crystal; case; theory; remark; result
amorphous In-Ga-Zn oxide (In:Ga:Zn = 1:4:1); 48 Ga atoms, defect-free, quenched sample 6; LAK on r²SCAN geometries; "such values missed their lab check; a learned potential made the glass"; "mean size of the quadrupole coupling C_Q of ⁷¹Ga (over all) 16.2 MHz; mean size of the quadrupole coupling C_Q of ⁷¹Ga (over the 36 bonded to 4 O) 16.4 MHz; mean size of the quadrupole coupling C_Q of ⁷¹Ga (over the 11 bonded to 5 O) 15.2 MHz"
amorphous Ga-Zn oxide (Ga:Zn = 1:1); 36 Ga atoms, defect-free, quenched sample 6; r²SCAN with semicore states; "such values missed their lab check; a learned potential made the glass"; "mean size of the quadrupole coupling C_Q of ⁷¹Ga (over all) 16.3 MHz; mean size of the quadrupole coupling C_Q of ⁷¹Ga (over the 32 bonded to 4 O) 16.5 MHz; mean size of the quadrupole coupling C_Q of ⁷¹Ga (over the 4 bonded to 5 O) 14.7 MHz"
amorphous indium gallium zinc oxide with an atomic ratio of In:Ga:Zn = 2:1:2; 14 Ga atoms, quenched sample no. 6, free of defects; r²SCAN with semicore states; "such values missed their lab check; a learned potential made the glass"; "mean size of the quadrupole coupling C_Q of ⁷¹Ga (over all) 20.2 MHz; mean size of the quadrupole coupling C_Q of ⁷¹Ga (over the 9 bonded to 4 O) 18.1 MHz; mean size of the quadrupole coupling C_Q of ⁷¹Ga (over the 5 bonded to 5 O) 24.0 MHz"